Calculated properties

detailed balance with unit sticking on RPBE//rev-vdW-DF2 run on CH₃(ads) on W(110) (remark: the same calculation in rev-vdW-DF2 missed its lab check on binding energies) finished: log10 of the desorption rate constant in s⁻¹ at 200 °C = -4.8, log10 of the desorption rate constant in s⁻¹ at 300 °C = -1.1, log10 of the desorption rate constant in s⁻¹ at 400 °C = 1.5
detailed balance with unit sticking on optB88-vdW//rev-vdW-DF2 run on SiH₄ adsorbed on δ-Ni₂Si(100) (b < a < c setting) with Ni termination (remark: the same calculation in rev-vdW-DF2 missed its lab check on binding energies) finished: log10 of the desorption rate constant in s⁻¹ at 200 °C = -0.4, log10 of the desorption rate constant in s⁻¹ at 300 °C = 2.4, log10 of the desorption rate constant in s⁻¹ at 400 °C = 4.3